DFT results

crystal	symmetry	case	theory	remark	result
Si-doped GaP (F-43m, 7.7×10²⁰ cm⁻³, 3.12% of Ga sites substituted)	-	periodic charge-neutral doping, pristine r2SCAN lattice constants, SOC not included	TASK on r2SCAN geometries	the same calculation in HSE06 missed its lab check	Drude effective mass of the dopant-free host with as many conduction electrons, modelled with rigid bands 0.402 m₀; rigid-band unscreened plasma energy of the pristine host at equal electron density 1.63 eV
[TaO(C$_{6}$H$_{8}$N$_{3}$O$_{2}$)(OH)$_{2}$] in water	-	distorted octahedral, singlet, ligand bound by 1 amine N, 1 carboxyl O and 1 ring N, protonated at ring N; ligand, in any protonation state: L-histidinate	ωB97M-V/SMD//B3LYP-D4 with no outer waters	-	Wiberg bond order of the Ta–O(carboxyl) bond 0.49; Ta–N(amine) Wiberg bond index 0.38; Ta–N(ring) WBI 0.25; WBI(Ta–O$_{oxo}$) 1.71; smallest WBI between Ta and coordinated OH⁻ 0.85; maximum Ta–OH Wiberg bond index 0.87
monoclinic hafnium(IV) oxide	-	vanadium-for-Hf substitution, charge -2, spin 3/2, about C1 symmetry, nucleus: V with 6 O at 2.04 to 2.29 Å, part of the defect and with the most spin	DD-PBE0 on HSE06 geometries	-	Voronoi spin population of the atom 2.686 electrons
HfZrO$_{4}$ (hafnium zirconate)	No. 7	La$_{\mathrm{Zr}}$–La$_{\mathrm{Hf}}$ complex, polar o-phase, (001) planes stacked Hf/Zr/Hf/Zr, q = 0	r2SCAN meta-GGA	such values missed their lab check, which had only other elements; the frozen core may make Hf's shifts 10 to 20% too large	initial-state Hf 4f core-level binding energy shift relative to the pristine crystal for an atom 3.1 Å from the defect center -0.30 eV